Formula, Symmetry, System, Functional, Remark, Result, experiment
Mn2Co5Sn, Amm2, -, DFT (r2SCAN), -, net magnetic moment μ 1.87 μB per atom, -
C1 Co4 N5, "P-4m2, No. 115", -, DFT (r2SCAN), -, site magnetic moment (max.) 1.89 Bohr magnetons; magnetization 0.00 T; magnitude of the spin polarisation of the Fermi-level density of states 0.00 %, -
LiMnRhO4, P4122, -, r2SCAN+U, -, density ρ 5.29 g cm⁻³; energy above the convex hull of competing phases -28 meV per atom, -
Fe9BeAl17, I4mm, -, "PBEsol, quasi-harmonic to first order", -, "αL (directional mean, 300 K, PBEsol) 10.2 ppm/°C; linear thermal expansivity α averaged from 300 K to 1000 K using the PBEsol functional 11.5 ppm/°C; thermodynamic Gruneisen parameter γth from PBEsol at room temperature 1.61; (∂P/∂T)_V at room temperature from PBEsol 4.62 MPa/K", -
F7 Ir1 Te1, "P2/c, No. 13", -, r2SCAN+rVV10, -, density ρ 6.60 g cm⁻³; energy above the convex hull of competing phases 117 meV per atom; cohesive energy 3.65 eV atom⁻¹, -
As1 Cd3 Cr9 S15, "Pm, No. 6", -, DFT (r2SCAN), -, density ρ 4.20 g cm⁻³; energy above the convex hull of competing phases 40 meV per atom; cohesive energy 3.86 eV atom⁻¹, -
spinel manganese dioxide, -, -, r2SCAN+U, -, calculated minimum direct band gap 2.39 eV, "MnO2 (β, P42/mnm): band gap = 0.26 eV"
Co1 Si1 Zn2, "F-43m, No. 216", -, DFT (r2SCAN), -, density ρ 7.47 g cm⁻³; energy above the convex hull of competing phases 400 meV per atom; cohesive energy 2.92 eV atom⁻¹; Fermi-level density of states 0.37 per eV per atom, -
SbPSe4, C2/m, -, r2SCAN+rVV10, -, density ρ 4.66 g cm⁻³; cohesive energy 2.99 eV atom⁻¹, -
Mn2Ni2GeSi, Pmc21, -, DFT (r2SCAN), -, formation energy -0.42 eV atom⁻¹, -
YCo2Cu3, P6/mmm, "double counting: fixed, bands: pbesol, kelvin: 600", "PBEsol+DMFT at 600 K with a fixed double counting, paramagnetic", -, band gap of the paramagnetic state from DMFT 0.0 eV; DMFT quasiparticle mass enhancement m*/mb 2.00; γ per formula unit (DMFT) 68.9 mJ/(mol K²); maximum single-axis long-lived local moment of the paramagnetic phase from DMFT 0.65 Bohr magnetons; maximum instantaneous local moment along a single axis (DMFT) 1.50 Bohr magnetons, -
Ti2CO2, P21/m, -, r2SCAN+rVV10, -, net magnetic moment μ 0.00 μB per atom, -
O5 Pd1 Ru1 Y1, "C2/c, No. 15", -, DFT (r2SCAN), -, site magnetic moment (max.) 1.35 Bohr magnetons; magnetization 0.00 T; min(E_non-FM) − EFM -49 meV per magnetic atom, -
Fe7 Ga1 Pd4, "P-3m1, No. 164", -, DFT (r2SCAN), -, calculated energy band gap 0.00 eV, -
CaTi2O4, Cmcm, "u: 6.5, double counting: following, bands: pbesol, kelvin: 600", PBEsol+DMFT at 600 K with U = 6.5 eV, -, "proportion of states on the magnetic ions at the poorer edge of the DMFT band gap, defined as 0 if the gap is absent or set by a broad band 0.00 %", -
B2 Be3 O11 Sc2 Sr2, "I-4m2, No. 119", -, DFT (r2SCAN), -, r2SCAN high-frequency relative permittivity 3.37, -
Mo2 O6 Sn1, "Cmmm, No. 65", -, r2SCAN+U+rVV10, the magnetic order is undecided, net magnetic moment μ 0.00 μB per atom, -
Ge1 Pt3 Se5, "R-3m, No. 166", -, r2SCAN+rVV10, -, net magnetic moment μ 0.00 μB per atom, -
MoSbO5, P21/c, -, r2SCAN+rVV10, -, formation energy -1.79 eV atom⁻¹, -
As3 Au1 Th4, "Pm-3m, No. 221", -, r2SCAN+rVV10, -, formation energy -1.34 eV atom⁻¹, -
Ca1 I4 Li4 Se1, "I4/mmm, No. 139", -, DFT (r2SCAN), -, formation energy -1.54 eV atom⁻¹, -
Ga1 Mn3 Zr2, "P6_3/mmc, No. 194", -, DFT (PBEsol), -, density ρ 8.07 g cm⁻³; energy above the convex hull of competing phases 7 meV per atom; Fermi-level density of states 0.73 per eV per atom, -
C2 F1 Li2 Mn1 O7, "P-1, No. 2", -, r2SCAN+U, -, net magnetic moment μ 0.00 μB per atom, -
I1 In2 Na7 O10, "C2/m, No. 12", -, hybrid DFT (HSE06), -, calculated energy band gap 3.12 eV, -